Calculated properties

Mo3P on a 3C-SiC (110) substrate | DFT-r2SCAN | interface energy 2.49 J/m²
P6/mmm CoSn(0001) on P4/mbm Nb3Si2(110) | r²SCAN+rVV10 | work of separation 4.58 J/m² | shortest distance across 2.14 Å | contact potential 0.13 eV
a-Si0.5Zr0.5O1.22N0.52–GaN interface | r²SCAN with hybrid band edges (remark: a learned potential made the glass; this method failed a lab check: barrier for electrons) | electron barrier 1.591 eV
ZnSnSb2 (110) deposited on AgInTe2 (110) | r²SCAN+rVV10 with HSE06 band edges (remark: not checked against measurements) | valence offset (film less substrate) 0.51 eV | conduction offset (film less substrate) 0.07 eV
Al2O3 (0001) (corundum structure) covered by Tl (0001) | r²SCAN+rVV10 | spacing 2.46 Å
Cu6Sn5 (001)/ZnSiAs2 (100) interface | r²SCAN+rVV10 with HSE06 band edges (remark: this method failed a lab check: a barrier's change between two metals on one substrate) | electron barrier 1.18 eV | hole barrier 0.51 eV
Ag2SO4 (001)/AuBr (001) interface | r²SCAN+rVV10 | work of separation 0.27 J/m² | shortest distance across 2.89 Å | interface dipole 0.52 eV
SnO2 (110) (rutile type) covered by Na (110) | r²SCAN+rVV10 | spacing 1.14 Å